Task: estimate the HSE06 ΔSCF on r2SCAN+rVV10 geometries result for a surface Si atom (bonded to 3 N, and to C of the adsorbate; 0.2 Å below the adsorbate-free surface's top heavy atom; one of 3 alike) beside reacted InMe3 (split into In (on N) and 3 × CH3 (on Si)) on adsorbate-free β-Si3N4(0001) (adsorbed at an areal density of 0.67/nm²) (remark: its lab check passed, but had no case like this; the surface is metastable, as it has a lower form; other products may be lower).
Answer: silicon 2p3/2 ionisation energy referred to the adsorbate-free surface's vacuum level after calibration against a single measured line 106.92 eV and XPS chemical shift of Si 2p3/2 from the substrate component 0.11 eV

Task: estimate the PBE0-D3(BJ)//ωB97X-D3(BJ) result for gaseous SnH2(OH)2 (name: dihydridodihydroxotin) (remark: not checked against measurements).
Answer: vertical IE 10.69 eV, adiabatic ionization energy 9.95 eV, EA_ad 0.25 eV and vertical detachment energy of the anion 1.68 eV

Task: estimate the r2SCAN+rVV10 with HSE06 band edges result for Si on Se's site in 2H-WSe2 [P63/mmc].
Answer: zero-phonon line energy E_ZPL for capture of an electron by the defect with charge 0 0.97 eV, Franck-Condon shift dFC for capture of an electron by a center of charge 0 0.25 eV, mean phonon energy ħω for electron capture at q = 0 33 meV, lower-bound Huang-Rhys factor for capture of an electron by the defect with charge 0 7.4, classical barrier for nonradiative electron capture in the 0 charge state 0.53 eV and 300 K emission peak width (FWHM) for capture of a CBM electron by the 0 charge state 0.28 eV

Task: estimate the HSE06 + Boltzmann transport with a constant mean free path result for tetragonal SnNi2Hf2 [No. 127] (DFT-r2SCAN optimised crystal structure) (remark: not checked against measurements).
Answer: transverse ordinary magnetoresistance Δρ/ρ0 (three-axis mean, B × mean free path = 100 T·nm) 1.2 %, transverse ordinary magnetoresistance Δρ/ρ0 (three-axis mean, B × mean free path = 1000 T·nm) 30 %, orbital LMR at B × MFP = 100 T nm (mean of three axes) 0.88 % and orbital LMR at B × MFP = 1000 T nm (mean of three axes) 18 %

Task: estimate the DD-RSH-CAM result for the Fe_Ti defect in tetragonal barium titanate [No. 99] (remark: the perfect host is probably unstable at 0 K; this method missed its lab check).
Answer: most positive stable charge state 2 e and lower limit of the stable charge states -2 e

Q: What does a collision-limit estimate on r2SCAN-D4//PBE0-D3(BJ) with Lindemann falloff give for the gas-phase reaction Al(acac)(CH3)2 → Al(acac)(CH3) + CH3 (acac: acetylacetonate) (remark: not checked against measurements)?
A: The log10(k_max / s⁻¹) at 300 °C in 100 Pa N2, with k_max an upper bound on the rate constant is -9.7.

Task: estimate the r2SCAN ΔSCF on r2SCAN+rVV10 geometries result for an O atom (bonded to H and C; donating an H bond to O) of intact adsorbed CF3COOH on bare α-Al2O3(0001) (coverage 0.73 per nm²) (remark: its lab check passed, but had no case like this; at best metastable, as a reacted form is lower; a bond of the surface opens).
Answer: oxygen 1s ionisation energy referred to the adsorbate-free surface's vacuum level after calibration against a single measured line 537.34 eV, XPS chemical shift of O 1s from the substrate component 2.00 eV, initial-state term of ΔEB(O 1s) relative to the substrate line 1.02 eV and O 1s final-state shift vs. the substrate line 0.98 eV

Q: What does LAK on r2SCAN geometries give for an In atom (neighbours O at 2.03, 2.07, 2.11, 2.32 and 2.49 Å; nearest metal Zn at 3.14 Å; 4.53 Å from the defect) at an O vacancy (charge +1; the missing O was bonded to 1 In and 2 Zn; nearest metals Zn at 1.7 Å, In at 1.9 Å, Zn at 2.3 Å, In at 3.3 Å and Zn at 3.3 Å) in non-crystalline InGaZnO4 formed by cooling at 270 kelvin per picosecond (remark: not checked against measurements; a learned potential made the glass; it may ionize in a larger cell; the isotropic part lacks core polarization; this form is never the stable one in HSE06)?
A: The isotropic hyperfine interaction with the indium-115 nucleus is 47.6 MHz, the ¹¹⁵In hyperfine coupling tensor principal component (smallest in magnitude) is 46.8 MHz, the ¹¹⁵In A-tensor principal value (middle by absolute value) is 47.2 MHz and the A_max(¹¹⁵In) (hyperfine principal value of largest magnitude) is 48.8 MHz.

Task: estimate the harmonic transition-state theory on r2SCAN+rVV10//rev-vdW-DF2 result for decomposition of surface-bound Ru(OH) to Ru* and OH* on Al-terminated RuAl (100) (remark: the same calculation in rev-vdW-DF2 missed its lab check on barriers).
Answer: log10 kf(200 °C) in s⁻¹ 9.0, log10 kf(300 °C) in s⁻¹ 9.5, log10 kf(400 °C) in s⁻¹ 9.8 and log10 kb (s⁻¹ per site, unit coverages) at 300 °C 7.1

Q: What does hybrid DFT (HSE06) give for the Al_Hf defect in polar orthorhombic hafnium oxide [No. 29] (charge +1, spin 1, about C1 symmetry, nucleus: Hf with 7 O at 2.08 to 2.22 Å, 2.16 Å from the atom with the most spin) (remark: a lower, rearranged state exists; the electron may be partly the host's own)?
A: The Voronoi spin population of the atom is -0.012 electrons, the PAW-sphere s spin population of the atom is -0.001 electrons, the local p-channel spin population (PAW-sphere projection) is -0.001 electrons and the d-orbital spin population in the atom's PAW sphere is -0.011 electrons.

Q: What does DFT (LDA) give for polar orthorhombic (Pca21) Hf0.5Zr0.5O2 with La on 6.25% of the cation sites and F on 3.12% of the anion sites (stress-free, one quasi-random Hf15Zr15La2O62F2 cell) (remark: not checked against measurements)?
A: The tr(ε∞)/3 is 5.23.

Q: What does HSE06 on r2SCAN+rVV10 geometries give for Sc:Hf0.5Zr0.5O2 in the antipolar Pbca phase, 6.25 cation% Sc, with compensating V_O on 1.56% of O sites (on a (111) polar-phase template at -1% epitaxial strain, in its own energetically favored orientation, one Hf15Zr15Sc2O63 quasirandom configuration) (remark: not checked against measurements)?
A: The HOMO energy relative to the polar Pca2_1 film, anion-aligned is -0.10 eV and the CBM relative to the polar Pca21 film's CBM, anion-aligned is -0.03 eV.

Task: estimate the ωB97M-V/SMD//B3LYP-D4 result for the aqueous cleavage of the Si-O bond of Si(OH)-O at a corner of the prism Si6O9, on the edge between its two triangles, whose other corners bear H (a cluster model of SiO2) by H3PO4 (microsolvated by 3 extra waters, 1 mol/L etchant, associative route) (remark: this method missed its lab check).
Answer: gas-phase electronic term ΔE‡_gas of the Gibbs energy of activation at 25 °C -46.1 kJ mol⁻¹, continuum solvation contribution to the Gibbs energy of activation at 25 °C 69.3 kJ mol⁻¹, ZPE part of the Gibbs barrier (25 °C) 1.7 kJ mol⁻¹, thermal enthalpy correction to ΔG‡ (excluding ZPE) at 25 °C -2.5 kJ mol⁻¹ and contribution of the entropy of activation to ΔG‡ at 25 °C (−TΔS‡) 64.5 kJ mol⁻¹

Q: What does DFT (PBEsol) give for the band of the antisymmetric stretch of H bonded to two Si (one mode per cell) at the reacting site after the step H* + H* → H2(g) (with both atoms from the first of two neighbouring top atoms that aren't dimerised (SiH-H and SiH-H); each site atom also has an outer H) on H-covered Ge(001)-2×1, with its top layer of Si (2.6 nm² cell) (remark: the product may have lower forms)?
A: The harmonic frequency is 1602 1/cm.

Task: estimate the r2SCAN-D4//ωB97X-D3(BJ) result for the gas-phase reaction HfI4 + Si(NH2)4 → Hf(NH2)I3 + SiI(NH2)3 (second reactant: a molecular model of an amino group; surface modeled: silicon nitride) (remark: not checked against measurements; the pair has a much lower bound form, so the molecule may stay on the site instead).
Answer: H(products) − H(reactants) at 298 K 37.4 kJ mol⁻¹

Task: estimate the hybrid DFT (HSE06) result for the B_i defect in cubic scandium oxide.
Answer: minimum B–O interatomic distance in charge state +3 1.48 Å, minimum B–O interatomic distance in charge state +1 1.40 Å, minimum B–O interatomic distance in charge state 0 1.45 Å and minimum B–O interatomic distance in charge state -1 1.50 Å

Task: estimate the RPBE result for TaAl3 [I4/mmm] (D022 structure, in tension along [001], other stresses relaxed).
Answer: true tensile stress σ at ε = 15% 24.9 GPa

Task: estimate the DD-r2SCAN result for the v_O defect in c-indium oxide (ground-state configuration in each charge state) (remark: not checked against measurements).
Answer: ΔV_rel (q = +2, EF = EV) 3.7 Å3, Ω_rel for q = +2 with EF at the conduction-band minimum 15.1 Å3, lower bound over defect orientations of the formation energy change per unit tensile biaxial strain in the (001) plane, charge +2, Fermi level at VBM -45 meV/%, max. slope of formation energy vs. (001) biaxial tensile strain across orientational variants of the defect, q = +2, EF = VBM -40 meV/%, rate of change of the formation energy with uniaxial-stress tensile strain along [110], q = +2, Fermi energy at the valence band edge, lowest value over orientations -41 meV/% and maximum strain derivative of the defect formation energy over orientations, uniaxial tension along [110], charge state +2, Fermi level at the VBM 11 meV/%

Task: estimate the r2SCAN + T-matrix and Boltzmann transport result for the Bi_Si defect in silicon-I (charge +1, defect conc. 1E20 cm-3, w/o free-carrier scattering) (remark: this method missed its lab check on dopants that give free carriers).
Answer: average phonon-defect relaxation rate 1/τ at 1 THz, force-constant change only 0.0098 ns⁻¹, average phonon-defect relaxation rate 1/τ at 1.5 THz, force-constant change only 0.057 ns⁻¹, average phonon-defect relaxation rate 1/τ at 2 THz, force-constant change only 0.23 ns⁻¹, average phonon-defect relaxation rate 1/τ at 3 THz, force-constant change only 3.5 ns⁻¹, average phonon-defect relaxation rate 1/τ at 4 THz, force-constant change only 48 ns⁻¹ and average phonon-defect relaxation rate 1/τ at 6 THz, force-constant change only 30 ns⁻¹

Task: estimate the ωB97M-V/SMD//B3LYP-D4 with 12 explicit outer waters result for [WOCl2(OH)(H2O)2](aq) (oct., spin mult. 2).
Answer: Σq_IAO(outer H2O) 0.33 e

Q: What does r2SCAN-D4//ωB97X-D3(BJ) give for the gas-phase dissociative ionization e⁻ + AlMe(NiPr2) → Al(NiPr2)⁺ + CH3 + 2 e⁻ (remark: not checked against measurements)?
A: The thermodynamic threshold energy at 0 K is 8.87 eV.

Q: What does r2SCAN+rVV10 give for Zn/Ta co-doped rocksalt AlN with 33.3% Zn and 16.7% Ta on the cation sites (fully relaxed, single Al24Zn16Ta8N48 SQS)?
A: The CN_eff(Al) is 5.6, the mean bond length around Al is 2.046 Å, the CN_eff(Ta) is 5.5, the mean bond length around Ta is 2.070 Å, the CN_eff(Zn) is 5.6 and the mean bond length around Zn is 2.163 Å.

Task: estimate the r2SCAN on r2SCAN+rVV10 geometries result for the reaction Si-O + HF → Si-F + H-O of one molecule with one Si-O bond in fluorinated silicate glass (SiOF) containing 7 at.% F (Si36F8O68 cell) (at one Si–O–Si linkage of 123°, 1.63 Å breaking bond selected for a low-energy final state, target Si bonded to 4 O, leaving O to 2 Si) (remark: barely checked against measurements; the glass is a bond-switching model; probably about 0.2 eV too low, to judge by coupled cluster on molecules).
Answer: transition-state energy relative to the gas-phase molecule and pristine glass 0.87 eV and activation energy Ea from the lowest-energy pre-reaction state at the bond 1.16 eV

Task: estimate the transition-state theory on HSE06-D3(BJ)//r2SCAN+rVV10 result for tetrakis(ethylmethylamido)hafnium adsorbed on dried a-SiO2 with strained, exposed Si sites and 1.4 free OH/nm² (10 Pa gas pressure, 1.45 nm² cell) (remark: not checked against measurements; one patch of a glass that a learned potential made; the slab has a lower form).
Answer: log10 of the equilibrium site occupancy (fraction of sites) by the intact molecule at 250 °C, neglecting reactions 0.0